Within rev-vdW-DF2//r2SCAN+rVV10, the reaction O-SiH(NMe2)2* + H2O2 → O-Si(NMe2)2(OH)* + H2O (oxidant's insertion; following O-H* + SiH(NMe2)3 → O-SiH(NMe2)2* + HNMe2; the grafted Si is bonded to one O of the surface) on silanol-terminated SiO2(101) in the α-cristobalite structure, α_OH = 4.9 OH/nm² (single silanols only) (1.63 nm² cell) (remark: not checked against measurements) is found to have a reactant adsorption energy (negative if bound) of -0.65 eV, an E(separated products) − E(separated reactants) of -4.37 eV, a reaction energy for the lowest-energy site found, between separated reactants and separated products of -4.45 eV, an energy change from separated reactants to products still adsorbed on the surface of -5.03 eV and a product desorption energy of 0.66 eV.
The etch step Cl2(g) → Cl (held as an anion, near the surface but with no covalent bond to it) + Cl (on a further Si and a further Si), with the surface's Si-Si parted (the first reaction of Cl2 near the Ge-Si back bond of (*Si)2(*SiCl)GeCl; Ge in place of the reacting Si atom) on (2×1) Si(100) with Cl on every dimer atom, one each (1.18 nm² cell) was studied in r2SCAN+rVV10 (remark: not checked against measurements), where its reactant adsorption energy before reaction (negative means binding) equals -0.21 eV and its reaction energy from the separated reactants to the product equals 0.21 eV.